clean C54 TiSi<sub>2</sub>(001) surface, Cl atom (in Cl3W; bonded to W) of reacted WCl6 (split into Cl3W (on Si and Ti) and 3 × Cl (on Ti)), coverage 0.64 per nm² / RPBE ΔSCF on r²SCAN+rVV10 geometries (remark: not checked against measurements; the thin slab distorts; the surface is metastable, as it has a lower form; other products may be lower; a charge-transfer final state, so the main line may lie higher) / Cl 2p3/2 binding energy shift relative to Cl bonded to W in gas-phase WCl<sub>6</sub> (work function of the adsorbate-free surface added) -4.09 eV
SiClF<sub>2</sub> adsorbate on the Si termination of HfSi(210) (axis convention b < c < a) / RPBE//rev-vdW-DF2 (remark: the same calculation in rev-vdW-DF2 missed its lab check) / formation energy with HF(g), SiH<sub>4</sub>(g), HCl(g) and H<sub>2</sub>(g) as reference species -3.55 eV
non-crystalline Ga-Zn oxide of metal composition Ga:Zn = 1:5, O atom (bonded to 2 Ga and 1 Zn; 3.48 Å from the defect) at interstitial H (charge +1; as a hydroxyl; nearest metals Zn at 2.3 Å, Zn at 2.4 Å, Zn at 2.4 Å, Ga at 2.6 Å and Zn at 3.1 Å) / LAK on r²SCAN geometries (remark: such values missed their lab check; a learned potential made the glass; includes a lasting rearrangement of the glass) / oxygen-17 quadrupolar coupling C_Q 4.54 MHz
m-hafnium oxide, (Ti<sub>Hf</sub> + N<sub>i</sub>) complex, charge 0, spin 1/2, about C1 symmetry, nucleus: N with 1 O at 1.32 Å, 1 Ti at 2.04 Å and 2 Hf at 2.24 to 2.45 Å, part of the defect and with the most spin / PBEsol on HSE06 geometries (remark: this charge is never the stable one) / ¹⁴N isotropic hyperfine coupling constant 9.66 MHz / ¹⁴N anisotropic hyperfine constant b (A∥ = a + 2b) 25.0 MHz / C<sub>Q</sub>(¹⁴N) -3.95 MHz / ∫(ρ↑ − ρ↓) dV over the atom's Voronoi cell 0.490 electrons
germanium vacancy close to the Ge(001)/GeO<sub>2</sub> interface, 0.9 Å into the Ge from interface 1, at a site bonded to 2 Ge + 2 O / r2SCAN meta-GGA (remark: one site in one model; one charge is only metastable; the defect moves or rebonds away from this site; includes a wider rearrangement of the stack; not converged with the cell's size; the same calculation in HSE06 missed its lab check) / ε(0/-2) − E<sub>VBM</sub>, Ge 0.41 eV / ε(-2/-4) − E<sub>VBM</sub>, Ge 0.61 eV / ε(-3/-4) − E<sub>VBM</sub>, Ge 0.60 eV
SiH2Cl adsorbed on Si-terminated MnP-type RhSi(011) (axes b < a < c) precovered with 4.4 CH2CHCH2 per nm², 1.58 nm² cell / optB88-vdW//rev-vdW-DF2 (remark: the same calculation in rev-vdW-DF2 missed its lab check on clean surfaces; the layer rearranges into a higher form than its reference, and a lower one may exist; an adsorbed state may be short-lived) / adsorption energy penalty vs. the clean surface (positive = weaker binding) 0.71 eV
ZrO<sub>2</sub>(-111) (monoclinic, clean surface), band of the symmetric Si-C stretch of CH3 bonded to Si (one mode per cell) at the reacting site after the step SiMe3(NMe2) → SiMe3* + NMe2*, 1.3 nm² cell / DFT (PBEsol) (remark: not checked against measurements; the product may have lower forms) / infrared intensity per cell for polarization perpendicular to the surface 0.4 km/mol
the product complex of the gas-phase protolysis Ni(Me-amd)2 + HI → Ni(Me-amd)I + HMe-amd, singlet; HMe-amd: N,N'-dimethylacetamidine, Me-amd: N,N'-dimethylacetamidinate / PW6B95-D3(BJ)//ωB97X-D3(BJ) (remark: not checked against measurements) / enthalpy minus the summed enthalpies of the isolated reactants, all at 298 K -157.1 kJ/mol